wurtzite AlN [#186], Re-for-Al substitution (Re_Al) by r2SCAN meta-GGA => rhenium Bader net charge at a total defect charge of +4 2.43 e, rhenium Bader net charge at a total defect charge of +3 2.21 e, rhenium Bader net charge at a total defect charge of +2 1.97 e, rhenium Bader net charge at a total defect charge of +1 1.64 e, rhenium Bader net charge at a total defect charge of 0 1.24 e, rhenium Bader net charge at a total defect charge of -1 0.90 e
α-Si₃N₄ [#159], Re-for-Si substitution (Re_Si), Wyckoff position 6c, coordinated by 4 N at an average distance of 1.74 Å by r2SCAN meta-GGA => rhenium Bader net charge at a total defect charge of +2 2.30 e, rhenium Bader net charge at a total defect charge of +1 2.10 e, rhenium Bader net charge at a total defect charge of 0 1.78 e, rhenium Bader net charge at a total defect charge of -1 1.41 e
zinc-blende GeSi [#216], Re-for-Ge substitution (Re_Ge) by r2SCAN meta-GGA => rhenium Bader net charge at a total defect charge of -1 -1.26 e
Re on W's site beside O on Se's site in free-standing monolayer 2H-WSe2 by HSE06 hybrid DFT (remark: such sites, shapes and spins missed their lab check) => QB(Re) at q = -1 0.81 e, minimum O–W distance for defect charge -1 2.04 angstrom, QB(O) at q = -1 -1.11 e
Re on Mo's site in free-standing monolayer 2H-MoS2 by HSE06 hybrid DFT (remark: such sites, shapes and spins missed their lab check) => QB(Re) at q = -1 1.00 e